Calculated properties

| Compound | Space group | System | Theory | Remark | CBM effective mass [m_e] |
|---|---|---|---|---|---|
| indium gallium aluminum nitride InGaAl4N6 | #8 | - | DFT-PBE | - | 0.24 |
| indium gallium aluminum phosphide InGaAlP3 | #44 | on the lattice of InGaAlAs3 | DFT-PBEsol | - | 0.07 |
| RbCaBr2I | Pmma | - | DFT-PBE | - | 0.35 |
| potassium bismuth oxide KBiO2 | #99 | - | revPBE+D3(BJ) | - | 0.32 |
| sodium bismuth selenide Na3BiSe3 | #198 | at 2 GPa | DFT-PBE | - | 0.85 |
| Ga8P7Sb | Cm | +4.5% uniaxial strain along [010], other dimensions held | DFT-PBE | doubtful: the gap is so narrow that the bands may be inverted | 0.13 |
| alpha-germanium nitride | - | - | DFT-r2SCAN | - | 0.26 |
| SnGeSi2O8 | Imm2 | +2% biaxial strain in the (010) plane | BLYP | - | 0.29 |
| hydrogen | #65 | - | DFT (LDA) | - | 0.47 |
| BaMgC2O6 | #166 | +2.25% biaxial strain in the (10-10) plane, other dimensions held | PBE+D3 | - | 0.99 |
| ordered Ge0.2Si0.8C | #160 | - | DFT-PBEsol | - | 0.30 |
| LAO | #74 | - | DFT-PBEsol | - | 0.62 |
| Ca3ZnF8 | Cmmm | -3.6% biaxial strain in the (100) plane, other dimensions held | PBE+U | - | 0.59 |
| ordered Ga0.5Al1.5O3 | #6 | - | DFT-PBE | - | 0.33 |
| ordered Zn0.5Cd0.5Ga0.5In1.5O4 | #160 | - | DFT-PBEsol | - | 0.18 |
| ordered Ge0.25Si0.75O2 | #115 | - | DFT-PBEsol | - | 0.59 |
| PbGeO2 | #8 | - | DFT (LDA) | - | 0.37 |
| minrecordite CaZnC2O6 | - | - | r2SCAN+D3(BJ)-ATM | - | 1.01 |
| Mo4Se3S5 | Cm | -3.6% biaxial strain in the (100) plane, other dimensions held | PBE+D3(BJ) | doubtful | 0.43 |
| ordered Cd0.75Mg0.25S0.5Se0.5 | #35 | - | DFT-PBE | - | 0.13 |
| W2Mo2S3Te5 | Pm | - | GLLB-SC | - | 0.55 |
| Mn2PCl | #166 | - | DFT-PBE | - | 0.77 |
| HfZrSn2Se8 | C2 | -1% biaxial strain in the (010) plane | DFT-r2SCAN | - | 0.59 |
| Zn6SSe5 | #146 | - | BLYP | - | 0.11 |